HfTi5N6 in P-1 | r²SCAN | density of states N(E) averaged over approximately EF ± 0.4 eV: 0.398 states/eV per atom
TaMoSe2Te2 in P-6m2, Bi substituting for Te, 1 in 8 | rev-vdW-DF2 | density of states N(E) averaged over approximately EF ± 0.4 eV: 0.540 states/eV per atom
TiVCN in No. 160 | r2SCAN+rVV10 | density of states N(E) averaged over approximately EF ± 0.4 eV: 0.427 states/eV per atom
silver lead oxide Ag5Pb2O6 in No. 162 | r2SCAN+rVV10 | density of states N(E) averaged over approximately EF ± 0.4 eV: 0.102 states/eV per atom
Ru7Au intermetallic in No. 15, middle impurity pair | TPSS | density of states N(E) averaged over approximately EF ± 0.4 eV: 0.968 states/eV per atom
Hf2InC MAX phase, B_C center, 25% B substitution | LDA | density of states N(E) averaged over approximately EF ± 0.4 eV: 0.357 states/eV per atom
tantalum titanium carbide TaTi3C4 in No. 12 | GGA-PBEsol | density of states N(E) averaged over approximately EF ± 0.4 eV: 0.229 states/eV per atom
Ge2Sn in P3m1, In substituting for Sn (site 2 of 2), 1 in 8 | GGA-PBE | density of states N(E) averaged over approximately EF ± 0.4 eV: 0.144 states/eV per atom